With DFT-r2SCAN, we obtain for Fe-site Rh in L12 FePt3 in Pm-3m, cubic (1 in 8) (remark: not the ground state; doubtful) a density of electronic states g(E) within roughly 0.4 eV on either side of the Fermi level of 0.830 states/eV per atom, a spin polarisation in the vicinity of the Fermi level of -19.83 %, a total spin moment ms of the cell of 32.11 Bohr magnetons and a largest local spin magnetic moment μ_spin of 3.602 Bohr magnetons.
Calculations on the (110) surface of LaSc5Rh4 in P4/mmm (9.1 Å film) with rMS-RPBEl yield a work function of 3.47 eV.
Calculations on the (100) surface of Tl2HgGeTe4 in I-42m (4.2 Å film) with DFT-PBEsol yield an ionization energy of 4.94 eV.
With DFT-PBEsol, we obtain for tetragonal C5Ta3Zr2 in I4/mmm, tetragonal a softest optical mode frequency at q = 0 (negative if unstable) of 98.84 cm⁻¹.